hexagonal La2O3 [P-3m1]; r2SCAN meta-GGA; rms displacement at 298 K (La, c) 0.075 Å; rms displacement at 298 K (La, perpendicular to c) 0.077 Å; rms displacement at 298 K (O, c) 0.104 Å; rms displacement at 298 K (O, perpendicular to c) 0.099 Å
monoclinic ScSi₄B₁₈C [#12]; r2SCAN meta-GGA; rms displacement at 298 K (B, a) 0.059 Å; rms displacement at 298 K (B, b) 0.059 Å; rms displacement at 298 K (B, c) 0.059 Å; rms displacement at 298 K (C, a) 0.053 Å; rms displacement at 298 K (C, b) 0.054 Å; rms displacement at 298 K (C, c) 0.053 Å
tetragonal BeCdGe₂P₄ [#82]; r2SCAN meta-GGA; rms displacement at 298 K (Be, c) 0.095 Å; rms displacement at 298 K (Be, perpendicular to c) 0.096 Å; rms displacement at 298 K (Cd, c) 0.099 Å; rms displacement at 298 K (Cd, perpendicular to c) 0.097 Å; rms displacement at 298 K (Ge, c) 0.077 Å; rms displacement at 298 K (Ge, perpendicular to c) 0.080 Å
MgZn2(AsO4)2 [P21/c]; r2SCAN meta-GGA; rms displacement at 298 K (As, a) 0.069 Å; rms displacement at 298 K (As, b) 0.079 Å; rms displacement at 298 K (As, c) 0.084 Å; rms displacement at 298 K (O, a) 0.099 Å; rms displacement at 298 K (O, b) 0.097 Å; rms displacement at 298 K (O, c) 0.105 Å
triclinic Cu(SCN)₂ [#2]; r2SCAN+rVV10; rms displacement at 298 K (N, a) 0.190 Å; rms displacement at 298 K (N, b) 0.123 Å; rms displacement at 298 K (N, c) 0.177 Å; rms displacement at 298 K (S, a) 0.179 Å; rms displacement at 298 K (S, b) 0.128 Å; rms displacement at 298 K (S, c) 0.165 Å
hexagonal InGaO3 [P63/mmc]; r2SCAN meta-GGA; rms displacement at 298 K (In, c) 0.084 Å; rms displacement at 298 K (In, perpendicular to c) 0.057 Å; rms displacement at 298 K (Ga, c) 0.060 Å; rms displacement at 298 K (Ga, perpendicular to c) 0.059 Å; rms displacement at 298 K (O, c) 0.074 Å; rms displacement at 298 K (O, perpendicular to c) 0.071 Å
Y2WO6 [P212121]; r2SCAN meta-GGA; rms displacement at 298 K (Y, a) 0.070 Å; rms displacement at 298 K (Y, b) 0.069 Å; rms displacement at 298 K (Y, c) 0.070 Å; rms displacement at 298 K (W, a) 0.061 Å; rms displacement at 298 K (W, b) 0.061 Å; rms displacement at 298 K (W, c) 0.060 Å
monoclinic SrSnSiO₅ [#15]; r2SCAN meta-GGA; rms displacement at 298 K (Sr, a) 0.120 Å; rms displacement at 298 K (Sr, b) 0.066 Å; rms displacement at 298 K (Sr, c) 0.174 Å; rms displacement at 298 K (Sn, a) 0.064 Å; rms displacement at 298 K (Sn, b) 0.064 Å; rms displacement at 298 K (Sn, c) 0.058 Å
Ba2EuTaO6 [R-3]; r2SCAN meta-GGA; rms displacement at 298 K (Ba, c) 0.098 Å; rms displacement at 298 K (Ba, perpendicular to c) 0.093 Å; rms displacement at 298 K (Eu, c) 0.070 Å; rms displacement at 298 K (Eu, perpendicular to c) 0.066 Å; rms displacement at 298 K (Ta, c) 0.064 Å; rms displacement at 298 K (Ta, perpendicular to c) 0.059 Å
orthorhombic SrSn₄ [#63]; r2SCAN meta-GGA; rms displacement at 298 K (Sr, a) 0.127 Å; rms displacement at 298 K (Sr, b) 0.123 Å; rms displacement at 298 K (Sr, c) 0.118 Å; rms displacement at 298 K (Sn, a) 0.130 Å; rms displacement at 298 K (Sn, b) 0.139 Å; rms displacement at 298 K (Sn, c) 0.134 Å
tetragonal MgBeSi₂P₄ [#82]; r2SCAN meta-GGA; rms displacement at 298 K (Mg, c) 0.100 Å; rms displacement at 298 K (Mg, perpendicular to c) 0.094 Å; rms displacement at 298 K (Be, c) 0.095 Å; rms displacement at 298 K (Be, perpendicular to c) 0.095 Å; rms displacement at 298 K (Si, c) 0.075 Å; rms displacement at 298 K (Si, perpendicular to c) 0.078 Å
tetragonal Na₂CaP₄O₁₂ [#125]; r2SCAN meta-GGA; rms displacement at 298 K (O, c) 0.093 Å; rms displacement at 298 K (O, perpendicular to c) 0.094 Å
Sr2Cu2ZrS5 [C2/m]; r2SCAN meta-GGA; rms displacement at 298 K (Zr, a) 0.097 Å; rms displacement at 298 K (Zr, b) 0.090 Å; rms displacement at 298 K (Zr, c) 0.090 Å; rms displacement at 298 K (S, a) 0.093 Å; rms displacement at 298 K (S, b) 0.089 Å; rms displacement at 298 K (S, c) 0.094 Å
Cd3TeSe2 [Fdd2]; r2SCAN+rVV10; rms displacement at 298 K (Se, a) 0.137 Å; rms displacement at 298 K (Se, b) 0.130 Å; rms displacement at 298 K (Se, c) 0.131 Å
triclinic MgAuF₅ [#2]; r2SCAN meta-GGA; rms displacement at 298 K (Mg, a) 0.084 Å; rms displacement at 298 K (Mg, b) 0.101 Å; rms displacement at 298 K (Mg, c) 0.102 Å; rms displacement at 298 K (Au, a) 0.097 Å; rms displacement at 298 K (Au, b) 0.094 Å; rms displacement at 298 K (Au, c) 0.095 Å
orthorhombic Ba₂GeSe₄ [#40]; r2SCAN+rVV10; rms displacement at 298 K (Se, a) 0.129 Å; rms displacement at 298 K (Se, b) 0.137 Å; rms displacement at 298 K (Se, c) 0.131 Å